compound	space group	system	theory	ionization potential (IP) [eV]
ordered Mg₀.₂Cd₀.₆Hg₀.₂Te(0 1 0)	Cm	4.6 Å thick layer	rMS-RPBEl	5.34
Rb₂IrO₂F₄(1 1 0)	C2/m	10.3 Å thick layer	hybrid DFT (HSE06)	5.36